Calculated properties

DFT-r2SCAN gives YThB8 (Cmmm, #65) a formation energy from the elements of -0.65 eV atom⁻¹.
r2SCAN+U predicts that Fe3CrO6 (R-3, #148) has a formation energy from the elements of -1.87 eV atom⁻¹.